DFT results

Sr2Rh2Ir3B4 in Fmmm | r2SCAN with the coupling to phonons | linear specific heat coefficient at the r2SCAN level: 10.86 mJ/(mol K²)
ZrNiBi in F-43m | r2SCAN with the coupling to phonons | linear specific heat coefficient at the r2SCAN level: 8.01 mJ/(mol K²)